Formula, Space group, Case, Method, Remark, Result
rhombohedral Na2SnMoO6, "R-3, No. 148", -, PBE0@PBE, -, theoretical band gap 4.9 eV
niobium diselenide, -, two-dimensional crystal, PBEsol, -, lattice constant a 3.421 Å; mean distance to the nearest neighbour 2.588 Å; height between the outermost atoms 3.345 Å; shortest distance from Nb to its first shell of neighbours 2.588 Å; longest distance from Nb to its first shell of neighbours 2.588 Å
tetragonal KNaH2, "P4/mmm, No. 123", under +4.5% shear between [110] and [001], RPBE+D3, -, energy relative to the unstrained cell 1.679 meV/atom; shear stress 0.615 GPa
tetragonal MoGeNi, "I4mm, No. 107", in the MoGeSi lattice, PBEsol, -, mean distance to the nearest neighbour 2.617 Å; mean distance from the Ni site to its 10 nearest neighbours 2.653 Å
tetragonal ThNi2Si2, "I4/mmm, No. 139", -, PBEsol, -, elastic constant C33 248.1 GPa; elastic constant C44 85.40 GPa; Poisson's ratio (Hill average) 0.290; longitudinal speed of sound in a polycrystal 5.589 km/s; transverse speed of sound in a polycrystal 3.038 km/s; elastic Debye temperature 404.9 K
orthorhombic MgCu2O3, "Pmmn, No. 59", "(001) biaxial strain, ε∥ = +3%, ε⊥ = 0", CHGNet 0.3.0 (machine-learned potential), -, "energy relative to the unstrained cell 12.61 meV/atom; mean in-plane stress, positive in tension 6.108 GPa"
Au4GaPb, R3, -, revPBE+D3(BJ), -, density of states within about 0.2 eV of the Fermi level 0.360 states/eV per atom
trigonal AsAlNSb, "P3m1, No. 156", -, PBEsol, -, density 4.858 g/cm³; mean distance to the nearest neighbour 2.156 Å; lattice constant a 3.914 Å; lattice constant c 6.123 Å; mean distance from the As site to its 3 nearest neighbours 2.267 Å
rhombohedral SrAl2HfO6, "R32, No. 155", at 1.5 GPa, r2SCAN, -, volume 10 Å³ per atom
Sc2InN3, Immm, -1% uniaxial strain along [010], LDA, doubtful, hole mass (harmonic mean over directions) 0.475 m_e
hexagonal NbW3S8, "P-6m2, No. 187", -, r2SCAN, doubtful, density of states within about 0.4 eV of the Fermi level 0.181 states/eV per atom
Li2Te, Fm-3m, at 4 GPa, HSE06, -, theoretical smallest direct gap 4.623 eV
zinc-blende BP, F-43m, "+2.4% biaxial strain in the (001) plane, other dimensions held", PET-MAD-S 1.6 (machine-learned potential), -, "energy relative to the unstrained cell 16.63 meV/atom; mean in-plane stress, positive in tension 9.138 GPa"
monoclinic ZrMn9O15, "Cm, No. 8", -, r2SCAN, -, largest spin moment on one atom 4.560 μB
orthorhombic Al2InN3, "Cmc21, No. 36", "(001) biaxial strain, ε∥ = +3%, ε⊥ = 0", PBE, -, "energy relative to the unstrained cell 26.77 meV/atom; mean in-plane stress, positive in tension 11.01 GPa"
monoclinic HfZr2CN2, "C2/c, No. 15", -, PBEsol, -, density of states within about 0.4 eV of the Fermi level 0.275 states/eV per atom
trigonal InGa7Se8, "P3m1, No. 156", -, MACE-MPA-0+D3(BJ) (machine-learned potential), -, energy of formation -0.6 eV per atom
orthorhombic gold(III) selenide, "Fdd2, No. 43", -, PBE, -, energy of formation 0.0 eV per atom
monoclinic Sr4Cr6WO16, "C2, No. 5", -, PBE+U, -, net moment 0.0 μB per atom
Li2TaNbO6, R3, R3 order with 60% unlike pairs, LDA, -, energy of formation -2.9 eV per atom
orthorhombic aluminum tantalate, "Cmc21, No. 36", "(001) biaxial strain, ε∥ = +2.25%, ε⊥ = 0", PBEsol, -, mean distance to the nearest neighbour 1.856 Å; shortest distance from Al to its first shell of neighbours 1.811 Å; longest distance from Al to its first shell of neighbours 1.953 Å
tetragonal YSc2GaN4, "P4/mmm, No. 123", in the YSc2InN4 lattice, PBE, -, elastic constant C33 193.5 GPa; elastic constant C44 120.2 GPa; Poisson's ratio (Hill average) 0.197; longitudinal speed of sound in a polycrystal 7.337 km/s; transverse speed of sound in a polycrystal 4.508 km/s; elastic Debye temperature 633.7 K
tolbachite (copper(II) chloride), -, -, r2SCAN+rVV10, -, theoretical band gap 0.7 eV
tetragonal IrAgCuAl9, "P4mm, No. 99", ε_biax = +2.25% in the (001) plane, MACE-MPA-0 (machine-learned potential), -, "energy relative to the unstrained cell 6.341 meV/atom; mean in-plane stress, positive in tension 2.829 GPa"